First-principles data

Calculations on a Ga atom (bonded to 4 O at 1.85 to 1.87 Å) in glassy Ga2O3 (defect-free, quenched sample 8) with HSE06 on r2SCAN geometries (remark: such values missed their lab check; a learned potential made the glass) yield a ⁷¹Ga quadrupole coupling C_Q (eQV_zz/h) of 12.9 MHz.
With r²SCAN, we obtain for a Ga atom (bonded to 6 O at 1.88 to 2.10 Å) in amorphous InGaO_x (In/Ga = 1/5) (defect-free, quenched sample 4) (remark: such values missed their lab check; a learned potential made the glass) a ⁷¹Ga quadrupole coupling C_Q (eQV_zz/h) of 10.8 MHz and a quadrupole asymmetry parameter η of 0.39.
Calculations on a Ga atom (bonded to 4 O; 2.57 Å from the defect) at interstitial H (charge -1; as a hydroxyl; nearest metals Ga at 2.4 Å, Ga at 2.6 Å, Zn at 2.7 Å, Ga at 2.8 Å and Ga at 2.8 Å) in amorphous GaZnO_x (Ga/Zn = 1/1) with HSE06 on r2SCAN geometries (remark: such values missed their lab check; a learned potential made the glass; metals trap two of the electrons) yield a ⁷¹Ga quadrupole coupling C_Q (eQV_zz/h) of 21.8 MHz.
Calculations on a Ga atom (bonded to 4 O; 3.52 Å from the defect) at an O vacancy (charge 0; the missing O was bonded to 1 Ga and 3 Zn; nearest metals Zn at 1.7 Å, Zn at 1.8 Å, Zn at 1.9 Å, Ga at 3.0 Å and Zn at 3.2 Å) in amorphous GaZnO_x (Ga/Zn = 1/2) with HSE06 on r2SCAN geometries (remark: such values missed their lab check; a learned potential made the glass; includes a lasting rearrangement of the glass) yield a ⁷¹Ga quadrupole coupling C_Q (eQV_zz/h) of 11.5 MHz.
With r²SCAN, we obtain for a Ga atom (bonded to 4 O; 3.12 Å from the defect) at an O vacancy holding one H (charge -1; as H on metal; the missing O was bonded to 1 In, 1 Ga and 1 Zn; nearest metals Ga at 1.5 Å, In at 1.8 Å, Zn at 2.3 Å, In at 3.4 Å and Ga at 3.6 Å) in amorphous InGaZnO_x (In/Ga/Zn molar ratio 1/4/1) (remark: such values missed their lab check; a learned potential made the glass; metals trap two of the electrons, and in HSE06 such forms are almost never as stable as charge +1) a ⁷¹Ga quadrupole coupling C_Q (eQV_zz/h) of -17.0 MHz and a quadrupole asymmetry parameter η of 0.66.
With r²SCAN, we obtain for a Ga atom (bonded to 4 O; to 5 O without the defect; 4.00 Å from the defect) at an O vacancy holding one H (charge -1; as H on metal; the missing O was bonded to 2 Ga and 1 Zn; nearest metals Ga at 1.4 Å, Ga at 2.1 Å, Zn at 2.6 Å, Ga at 2.9 Å and Ga at 3.1 Å) in amorphous InGaZnO_x (In/Ga/Zn molar ratio 1/2/1) (remark: such values missed their lab check; a learned potential made the glass; it may ionize in a larger cell; metals trap two of the electrons, and in HSE06 such forms are almost never as stable as charge +1) a ⁷¹Ga quadrupole coupling C_Q (eQV_zz/h) of 14.9 MHz and a quadrupole asymmetry parameter η of 0.83.
Calculations on a Ga atom (bonded to 5 O at 1.89 to 2.03 Å) in amorphous InGaZnO_x (In/Ga/Zn molar ratio 2/1/3) (defect-free, quenched sample 4) with r²SCAN (remark: such values missed their lab check; a learned potential made the glass) yield a ⁷¹Ga quadrupole coupling C_Q (eQV_zz/h) of 21.4 MHz and a quadrupole asymmetry parameter η of 0.84.
With r²SCAN, we obtain for a Ga atom (bonded to 5 O at 1.84 to 2.03 Å) in amorphous GaZnO_x (Ga/Zn = 5/1) (defect-free, quenched sample 5) (remark: such values missed their lab check; a learned potential made the glass; the sign means little, as η is near 1) a ⁷¹Ga quadrupole coupling C_Q (eQV_zz/h) of -13.9 MHz and a quadrupole asymmetry parameter η of 0.94.
Calculations on a Ga atom (bonded to 4 O; 3.12 Å from the defect) at an O vacancy holding one H (charge +1; as H on metal; the missing O was bonded to 2 Ga and 1 Zn; nearest metals Zn at 1.7 Å, Ga at 1.8 Å, Ga at 3.1 Å, Ga at 3.3 Å and Ga at 3.3 Å) in amorphous GaZnO_x (Ga/Zn = 2/1) with HSE06 on r2SCAN geometries (remark: such values missed their lab check; a learned potential made the glass) yield a ⁷¹Ga quadrupole coupling C_Q (eQV_zz/h) of 15.2 MHz.
Calculations on a Ga atom (bonded to 4 O at 1.85 to 1.96 Å) in amorphous InGaO_x (In/Ga = 2/1) (defect-free, quenched sample 8) with r²SCAN (remark: such values missed their lab check; a learned potential made the glass) yield a ⁷¹Ga quadrupole coupling C_Q (eQV_zz/h) of 17.2 MHz and a quadrupole asymmetry parameter η of 0.78.
With LAK on r2SCAN geometries, we obtain for a Ga atom (neighbours O at 1.82, 1.82, 1.83 and 1.93 Å; nearest metal Zn at 3.04 Å; 2.48 Å from the defect) at interstitial H (charge +1; as a hydroxyl; nearest metals Ga at 2.5 Å, Zn at 2.6 Å, Zn at 2.9 Å, Zn at 2.9 Å and Zn at 3.0 Å) in amorphous GaZnO_x (Ga/Zn = 1/5) (remark: such values missed their lab check; a learned potential made the glass) a ⁷¹Ga quadrupole coupling C_Q (eQV_zz/h) of 18.7 MHz and a quadrupole asymmetry parameter η of 0.73.
Calculations on a Ga atom (bonded to 4 O; 2.71 Å from the defect) at interstitial H (charge +1; as a hydroxyl; nearest metals Zn at 2.4 Å, Zn at 2.4 Å, In at 2.6 Å, Ga at 2.7 Å and In at 2.9 Å) in amorphous InGaZnO_x (In/Ga/Zn molar ratio 5/1/6) with LAK on r2SCAN geometries (remark: such values missed their lab check; a learned potential made the glass) yield a ⁷¹Ga quadrupole coupling C_Q (eQV_zz/h) of 8.9 MHz.